We ran RPBE on r2SCAN+rVV10 geometries on an MFM capacitor at V = 0 (film: Pca21 Hf0.5Zr0.5O2 (001), both electrodes: TaN (111) with Ta termination) (8 cation planes thick, ordered alloy, rock-salt TaN strained to fit the film, abrupt single-domain model, polarization counted from cubic fluorite, with 1/2 O added and 1/2 H added for each outermost cation at its top interface) (remark: not checked against measurements; an electrode reconstructed; a band edge may be pinned at the Fermi level; such voltages were far off in lab checks, mostly with the wrong sign) and found that its built-in bias Vbi (TE minus BE electron barrier, D = 0) is -0.45 V. When a (001)-oriented ferroelectric PbZr0.5Ti0.5O3 film (P4mm) sandwiched between short-circuited nickel-terminated NiAl(001) electrodes (16 cation planes thick, ending in (Zr,Ti)O2 below and PbO above, ordered alloy, CsCl-type NiAl strained to fit the film, abrupt single-domain model) is calculated with PBEsol on r2SCAN+rVV10 geometries (remark: not checked against measurements; carriers spilled into the film in r2SCAN+rVV10, so barriers and fields reflect a pinned band edge, not the interface; such voltages were far off in lab checks, mostly with the wrong sign), the built-in bias Vbi (TE minus BE electron barrier, D = 0) is 0.60 V. We ran PBEsol on r2SCAN+rVV10 geometries on ferroelectric orthorhombic (Pca2_1) Hf0.5Zr0.5O2(111) sandwiched between short-circuited Ir(111) electrodes (6 cation planes thick, ordered alloy, fcc Ir strained to fit the film, abrupt single-domain model, polarization counted from cubic fluorite, with 1/2 H added for each outermost cation at its top interface) (remark: not checked against measurements; such voltages were far off in lab checks, mostly with the wrong sign) and found that its built-in bias Vbi (TE minus BE electron barrier, D = 0) is -0.09 V. We ran LDA on r2SCAN+rVV10 geometries on a shorted capacitor of polar (Pca21) Hf0.5Zr0.5O2 (001) between Si-ended CoSi2(001) electrodes (8 cation planes thick, ordered alloy, fluorite-type CoSi2 strained to fit the film, abrupt single-domain model, polarization counted from cubic fluorite, with 1/2 O removed for each outermost cation at its top interface) (remark: not checked against measurements; the electrode is strained by up to 5.1%; such voltages were far off in lab checks, mostly with the wrong sign) and found that its built-in bias Vbi (TE minus BE electron barrier, D = 0) is 0.01 V.